Calculated properties

Within rev-vdW-DF2, a stack of MoS2, MoS2 and WS2 (bottom to top) in AbA CaC AcA stacking (sites lettered from the bottom, anions in capitals, strained to a common lattice) (remark: not checked against measurements) is found to have a VB edge position relative to E_vac on the upper side of -5.526 eV and a CB edge position vs. top vacuum level of -4.432 eV.
Within r2SCAN+rVV10, the reaction Si-H + H2S → Si-SH + H2 of one molecule with one Si-H bond in hydrogenated amorphous silicon carbonitride (a-SiCN:H, 39 at.% H, Si36N22C28H54 cell) (at one 1.49 Å bond picked as typical, with the attacked Si bonded to H at 1.49, N at 1.74, N at 1.75 and C at 1.88 Å, and the leaving H to 1 Si) (remark: not checked against measurements; the glass is a bond-switching model) is found to have a ΔE(free molecule + empty glass → pre-reaction complex) of -0.24 eV.
Within LDA on r2SCAN+rVV10 geometries, a short-circuited VN(111)/ZrO2(001)/VN(111) capacitor with a polar Pca2_1 film and V-terminated electrodes (8 cation planes thick, rock-salt VN strained to fit the film, abrupt single-domain model, polarization counted from cubic fluorite) (remark: the same calculation in HSE06 missed its lab check; the electrode is strained by up to 5.0%) is found to have an electron injection barrier at the electrode from which the polarization points away of 0.95 eV, an electron Schottky barrier height with polarization pointing toward the interface of 1.15 eV, a φBp at the interface where P points from the electrode into the film of 2.87 eV and an EF − EV at the interface that the polarisation points towards of 2.67 eV.
A P interstitial in GaSb (gallium antimonide) was studied in r2SCAN+rVV10, where its minimum P–Ga interatomic distance in charge state +1 equals 2.25 Å, its minimum P–Ga interatomic distance in charge state 0 equals 2.28 Å and its minimum P–Ga interatomic distance in charge state -1 equals 2.23 Å.
Within rev-vdW-DF2//r2SCAN+rVV10, a neutral Al atom on Si's site in strained Si(001)-2x1:H (+3.0% in-plane, negative for compression) (2.51 nm² cell) (remark: r2SCAN+rVV10 missed its lab check) is found to have an E_seg(9→6), negative = favourable of -0.01 eV and a segregation energy from the ninth atomic layer to the top atomic layer, with that site's H gone to the gas as ½ H2 (negative if favourable) of -0.14 eV.
An F atom (bonded to Si of the surface; one of 3 alike) of reacted ClF3 (split into Cl (on Si) and 3 × F (on Si)) on H–Si(100)(2×1) with one Si–H bond per dimer atom (coverage 0.85 per nm²) was studied in r2SCAN ΔSCF on r2SCAN+rVV10 geometries (remark: other products may be lower), where its F 1s XPS peak position on a binding-energy scale zeroed at the adsorbate-free surface's vacuum level and calibrated with one measured line equals 690.72 eV.
Within rev-vdW-DF2//r2SCAN+rVV10, the removal of one surface atom as Ni(g) on initially bare Ni(100), after adsorbing 16.7 S per nm² (0.96 nm² cell) (remark: not checked against measurements; a rebuilt layer, which a real surface needn't reach; an upper bound; its electronic state is in doubt) is found to have an energy of removal at the most favourable site found, using surface ligands where any are needed of 4.75 eV.
CdPt2Sr2 [No. 71] (r2SCAN structure, axes a < b < c) was studied in r2SCAN + Boltzmann transport with a constant mean free path (remark: this method missed its lab check; a component's sign depends on the scattering that is assumed), where its low-field Hall coefficient R0 for H ∥ a at T = 295 K equals -0.293 ×10⁻¹⁰ m³/C, its ordinary RH at 295 K (H ∥ b, low-field limit, negative if electron-like) equals -1.55 ×10⁻¹⁰ m³/C, its initial slope dρ_H/dB of the ordinary Hall resistivity at 295 K for B ∥ c (negative if electron-like) equals -0.844 ×10⁻¹⁰ m³/C and its ordinary Hall coefficient R0 in the weak-field limit at 295 K, averaged over directions (negative for electron-like carriers) equals -0.896 ×10⁻¹⁰ m³/C.
the gas-phase ion-pair formation e⁻ + nPrCOOH → CH3CH2CH2CO⁺ + OH⁻ + e⁻ (parent molecule: butyric acid) was studied in r2SCAN-D4//ωB97X-D3(BJ) (remark: not checked against measurements), where its thermodynamic threshold (T = 0 K) equals 9.63 eV.
Within one-shot HSE06 on r2SCAN+rVV10 orbitals and geometries, a free-standing (011) film of 8 cation layers cut from polar orthorhombic (Pca21) Hf0.5Zr0.5O2 (polar axis c, Hf and Zr in alternate planes, with 1 × (O replaced by 2 Cl) on each face per 37 Å² cell, faces named by its polarization as cut) (remark: not checked against measurements) is found to have a bulk energy of the parent phase with respect to monoclinic P21/c bulk of 66.1 meV per cation.
the gas-phase reaction SiMeCl3 + NH3 → SiCl3(NH2) + CH4 was studied in transition-state theory on CCSD(T)//PBE0-D3(BJ) (remark: not checked against measurements; the barrier from the reactants' complex may be much higher), where its base-10 logarithm of the per-molecule reaction rate in s⁻¹ at 200 °C and p(co-reactant) = 100 Pa equals -21.4, its base-10 logarithm of the per-molecule reaction rate in s⁻¹ at 300 °C and p(co-reactant) = 100 Pa equals -17.2 and its base-10 logarithm of the per-molecule reaction rate in s⁻¹ at 400 °C and p(co-reactant) = 100 Pa equals -14.3.
Within B2GP-PLYP-D3(BJ)//ωB97X-D3(BJ), gaseous Ta(NtBu)(NMe2) (name: (tert-butylimido)(dimethylamido)tantalum) is found to have a singlet–triplet splitting ΔEST (triplet minus singlet, no ZPE) of 0.60 eV.